First-principles data

| formula | symmetry | method | hyperbolic spectral bandwidth Δ(ħω) [eV] | average interband ε₂ between 800 and 2500 nm |
|---|---|---|---|---|
| Pd4SnB | Cmc21 | r2SCAN | 0.00 | 37 |
| YB | Cmcm | r2SCAN+rVV10 | 0.00 | 18 |
| Sr2PdAg3Ga4 | P-4m2 | r2SCAN | 0.00 | 41 |
| HfNbZn6 | P4/mmm | r2SCAN | 0.00 | 26 |
| Cs3Ag2Br7 | I4/mmm | r2SCAN+rVV10 | 0.36 | 5.8 |
| BaCa2Mg | P4mm | r2SCAN | 0.00 | 37 |
| Sr2MgRh4Ge3 | P-4m2 | r2SCAN | 0.00 | 36 |
| CaAuIn5 | P4/mmm | r2SCAN | 0.00 | 47 |
| Au4In2Bi3 | C2/m | r2SCAN+rVV10 | 0.00 | 61 |
| Ba2Pd4CuGa3 | P-4m2 | r2SCAN | 0.00 | 34 |
| MgPd4Al3 | P4/mmm | r2SCAN | 0.00 | 6.2 |
| V2PtC | R-3m | r2SCAN | 0.00 | 42 |